Calculated properties

C2TaV(110) slab in P4/mmm, no. 123, 8.6 Å film
functional: PET-OMAD-S (machine-learned potential)
γ_surf: 1.42 J m⁻²

AlInN4Sc2(11-20) slab in R-3m, no. 166, 4.7 Å film
functional: DFT (PBEsol)
γ_surf: 2.57 J m⁻²

Ge2PbSi(100) slab in Pmn21, no. 31, 10.5 Å film
functional: PET-OMAD-S (machine-learned potential)
γ_surf: 0.80 J m⁻²

BFeNi(010) slab in Ima2, no. 46, 7.5 Å film
functional: MACE-MPA-0 (machine-learned potential)
γ_surf: 3.04 J m⁻²